DFT results

ZnO, defect pair of a substitutional lithium impurity at the zinc site and a substitutional sodium impurity at the zinc site (Li_{Zn}–Na_{Zn}), charge -1, spin 1/2, about C1 symmetry, nucleus: Zn with 4 O at 1.95 to 1.99 Å, 4.7 Å from the atom with the most spin by r²SCAN on HSE06 geometries => quadrupole coupling eQVzz/h of ⁶⁷Zn -4.78 MHz, net spin on the atom (in its Voronoi cell) 0.009 electrons